DFT results

## Al1 Ga1 In2 S6 in P-6m2
hybrid DFT (HSE06) results
computed Eg: 1.4 eV

## Cu1 O1 S1 Sr1 in Pm, uniaxial strain ε = -3% along [100]
RPBE results
computed Eg: 0.0 eV